First-principles data

The Frank partial bounding an extrinsic stacking fault in ZnSe (zinc selenide) in F$\bar{4}$3m (Burgers vector 1/3⟨111⟩, line along ⟨110⟩, fault plane (111), lowest core structure found, dipole array with cores 20 Å apart) was studied in HSE06 on r²SCAN geometries (remark: not checked against measurements), where its line energy (core, elastic and stacking fault parts, mean of the Se and Zn cores) equals 0.909 eV/Å.
The 30° Shockley partial dislocation in GaSb (gallium antimonide) in F$\bar{4}$3m (Burgers vector 1/6⟨112⟩, line along ⟨110⟩, glide plane (111), core structure: glide set, with its core atoms paired along the line, dipole array with cores 21 Å apart) was studied in dielectric-dependent r²SCAN hybrid on r²SCAN geometries (remark: not checked against measurements), where its line energy (core, elastic and stacking fault parts, mean of the Ga and Sb cores) equals 0.326 eV/Å.
Within HSE06 on r²SCAN geometries, the perfect dislocation of pure screw character in BP (boron phosphide) in F$\bar{4}$3m (Burgers vector 1/2⟨110⟩, line along ⟨110⟩, lowest core structure found, dipole array with cores 16 Å apart) (remark: not checked against measurements; a split core, whose energy depends on the cell; the lowest core is split in two, so its energy depends on the cell) is found to have a line energy (core and elastic parts) of 1.625 eV/Å.
The Frank partial at the edge of a vacancy-type faulted loop in BAs (boron arsenide) in F$\bar{4}$3m (Burgers vector 1/3⟨111⟩, line along ⟨110⟩, fault plane (111), lowest core structure found, dipole array with cores 14 Å apart) was studied in dielectric-dependent r²SCAN hybrid on r²SCAN geometries (remark: not checked against measurements; a split core, whose energy depends on the cell), where its line energy (core, elastic and stacking fault parts, mean of the As and B cores) equals 1.600 eV/Å.
The mixed-type threading dislocation with Burgers vector a+c in InN (indium nitride) in P6$_{3}$mc (Burgers vector 1/3⟨11-23⟩, line along [0001], glide plane (1-100), lowest core structure found, dipole array with cores 19 Å apart) was studied in HSE06 on r²SCAN geometries (remark: not checked against measurements; the cell has little or no gap, so it may not be converged; the lowest core is split in two, so its energy depends on the cell), where its line energy (core and elastic parts, mean of two unlike cores) equals 2.619 eV/Å.
Within dielectric-dependent r²SCAN hybrid on r²SCAN geometries, the undissociated basal screw dislocation in AlN (aluminum nitride) in P6$_{3}$mc (Burgers vector 1/3⟨11-20⟩, line along ⟨11-20⟩, core structure: shuffle set, in the middle of a six-membered ring, dipole array with cores 15 Å apart) (remark: not checked against measurements) is found to have a line energy (core and elastic parts) of 1.644 eV/Å.
Within dielectric-dependent r²SCAN hybrid on r²SCAN geometries, the Frank partial at the edge of a vacancy-type faulted loop in GaAs (gallium arsenide) in F$\bar{4}$3m (Burgers vector 1/3⟨111⟩, line along ⟨110⟩, fault plane (111), lowest core structure found, dipole array with cores 18 Å apart) (remark: not checked against measurements; a split core, whose energy depends on the cell) is found to have a line energy (core, elastic and stacking fault parts, mean of the As and Ga cores) of 0.912 eV/Å.
Within r²SCAN, the 60° perfect dislocation in ZnS (zinc sulfide) in F$\bar{4}$3m (Burgers vector 1/2⟨110⟩, line along ⟨110⟩, glide plane (111), lowest core structure found, dipole array with cores 18 Å apart) (remark: not checked against measurements; a split core, whose energy depends on the cell) is found to have a line energy (core and elastic parts, mean of the S and Zn cores) of 0.953 eV/Å.
Within HSE06 on r²SCAN geometries, the 30° Shockley partial dislocation in SiC (silicon carbide) in F$\bar{4}$3m (Burgers vector 1/6⟨112⟩, line along ⟨110⟩, glide plane (111), core structure: glide set, with its core atoms paired along the line, dipole array with cores 15 Å apart) (remark: not checked against measurements) is found to have a line energy (core, elastic and stacking fault parts, mean of the C and Si cores) of 0.946 eV/Å.
The perfect dislocation of pure screw character in ZnTe (zinc telluride) in F$\bar{4}$3m (Burgers vector 1/2⟨110⟩, line along ⟨110⟩, core structure: shuffle set, in the middle of a six-membered ring, dipole array with cores 21 Å apart) was studied in HSE06 on r²SCAN geometries (remark: not checked against measurements), where its line energy (core and elastic parts) equals 0.511 eV/Å.
The 1/2⟨110⟩ dislocation of 60° character in Rh (rhodium) in Fm$\bar{3}$m (Burgers vector 1/2⟨110⟩, line along ⟨110⟩, glide plane (111), dipole array with cores 24 Å apart) was studied in GGA-PBEsol (remark: not checked against measurements), where its line energy (core and elastic parts) equals 1.513 eV/Å, its prelogarithmic elastic factor equals 0.763 eV/Å and its excess volume per unit length equals 2.6 Å³/Å.
The Frank partial of interstitial type in AlP in F-43m (Burgers vector 1/3⟨111⟩, line along ⟨110⟩, fault plane (111), lowest core structure found, dipole array with cores 19 Å apart) was studied in dielectric-dependent r²SCAN hybrid on r²SCAN geometries (remark: not checked against measurements), where its line energy (core, elastic and stacking fault parts, mean of the Al and P cores) equals 1.242 eV/Å.
Within dielectric-dependent r²SCAN hybrid on r²SCAN geometries, the 60° perfect dislocation in Si (silicon) in Fd$\bar{3}$m (Burgers vector 1/2⟨110⟩, line along ⟨110⟩, glide plane (111), core structure: glide set, with a 5/7 ring and its core atoms paired along the line, dipole array with cores 18 Å apart) (remark: not checked against measurements) is found to have a line energy (core and elastic parts) of 1.118 eV/Å.
Within dielectric-dependent r²SCAN hybrid on r²SCAN geometries, the Frank partial bounding an extrinsic stacking fault in CdTe (cadmium telluride) in F$\bar{4}$3m (Burgers vector 1/3⟨111⟩, line along ⟨110⟩, fault plane (111), lowest core structure found, dipole array with cores 24 Å apart) (remark: not checked against measurements) is found to have a line energy (core, elastic and stacking fault parts, mean of the Cd and Te cores) of 0.589 eV/Å.